crystal & symmetry & case & theory & result \\
\hline
Ga$_{3}$PAsSb & P3m1 & - & PBEsol & E$_{form}$ -0.23 eV/atom \\
CoNi$_{2}$Ge$_{6}$ & I4/mmm & -0.5% biaxial strain in the (001) plane & PBE & a-axis length 4.030 Å; length of lattice vector c 17.26 Å; density 7.254 g/cm^3; average distance from each atom to its closest neighbor 2.464 Å; shortest Ni nearest-neighbour distance 2.474 Å; d$_{max}$ from Ni to its first coordination shell 2.496 Å \\
TiNiSi & F$\bar{4}$3m & - & MACE-MPA-0+D3(BJ) (machine-learned potential) & incompressibility 160 GPa \\
Ge4SSe2Te & Pm & -0.75% uniaxial strain along [010] & B3PW91 & calculated direct gap E$_{g}$,dir 1.640 eV \\